Computed values

Q: What does r2SCAN+rVV10 give for a surface N atom (bonded to 2 Si, and to Al of the adsorbate; 0.3 Å below the adsorbate-free surface's top heavy atom) beside intact adsorbed AlMe2(OiPr) on bare β-Si3N4 (0001) surface (coverage 0.67 × 10¹⁴ cm⁻²) (remark: the surface is metastable, as it has a lower form; at best metastable, as a reacted form is lower)?
A: The shortest N–Si bond is 1.69 Å, the length of the longest nitrogen–silicon bond is 1.71 Å and the N–Al(ads) bond length is 1.80 Å.